Simulation summary

Compound	Symmetry	Case	Theory	Remark	Result
Ti3AgN2	P63/mmc	-	r2SCAN-L	doubtful: the average over energy may be far from the value at the Fermi level itself, and can even change the other way	D(E) averaged from about 0.4 eV below to about 0.4 eV above EF 0.627 states/eV per atom
HfSiC₂	Pmc2₁, No. 26	-3.6% (001) biaxial strain, out-of-plane dimension fixed	BLYP	-	calculated minimum direct band gap 0.378 eV